With r2SCAN-D4//ωB97X-D3(BJ), we obtain for the gas-phase dissociative electron attachment e⁻ + SnMe(NMe2)2 → SnMe(NMe2)⁻ + NMe2 (remark: not checked against measurements) a thermochemical threshold energy at 0 K of 0.48 eV.